Computed values

CsNbO₃ (R3m) was studied in PBEsol, where its ΔEf equals -2.4 eV atom⁻¹.
Within r2SCAN, B₃PAsSb (P3m1) is found to have a ΔEf of 0.0 eV atom⁻¹.
Within LDA, Mg₂Cu₃PtZn₆ (Imm2) (remark: doubtful: it includes the strain energy of another functional's geometry) is found to have a ΔEf of -0.2 eV atom⁻¹.
Within r2SCAN, BaAl₂Ge₂O₈ (P3̄) is found to have a ΔEf of -2.7 eV atom⁻¹.
Within r2SCAN, Zn₅STe₄ (Imm2) is found to have a ΔEf of -0.6 eV atom⁻¹.
SnPbCl₂I₂ (P1̄) was studied in LDA (remark: doubtful: it includes the strain energy of another functional's geometry), where its ΔEf equals -1.0 eV atom⁻¹.
Within SevenNet-l3i5 (machine-learned potential), Hf3ScP4 (P3m1) is found to have a ΔEf of -1.4 eV atom⁻¹.
Within r2SCAN, Pb₄Se₃S₅ (Cm) is found to have a ΔEf of -0.1 eV atom⁻¹.
Cu2AlTlSe4 (I-4) was studied in PET-OMAD-S (machine-learned potential), where its ΔEf equals -0.4 eV atom⁻¹.
TiW₃ (P2/m) was studied in HSE06 (remark: doubtful: it includes the strain energy of another functional's geometry), where its ΔEf equals 0.0 eV atom⁻¹.
Within PBEsol, CaCu4P2 (R-3m) is found to have a ΔEf of -0.5 eV atom⁻¹.
SrMgZnSi₂ (I4̄m2) was studied in r2SCAN, where its ΔEf equals -0.4 eV atom⁻¹.